First-principles data

[r²SCAN+rVV10 with HSE06 band edges] SiC(110) [F-43m] on HfO2(100) [P42/nmc]: VBO (film − the substrate) = 3.00 eV, CBO (film − the substrate) = -1.08 eV [expt.: the interface of HfO2 with SiC (4H): conduction band offset 1.1 eV (HfO2's edge is the higher); the interface of SiC with HfO2 (amorphous): valence band offset 1.74 eV (in size, film, approximate)]
[r²SCAN+rVV10 with HSE06 band edges] Pnnm FeAs2(101) on Amm2 BaTiO3(010), fit 2: VBO (film − the substrate) = 2.93 eV, CBO (film − the substrate) = 0.735 eV
[r²SCAN+rVV10] Y2SiO5(20-1) [C2/c] covered by Sn(101) [I41/amd] (remark: this method failed a lab check: work of separation): separation work = 0.630 J/m²
[r²SCAN] HfO2 with an IrPt metal gate (remark: a learned potential made the glass; this method failed a lab check: effective work function on HfO₂): effective workfunction Φ_eff = 5.09 eV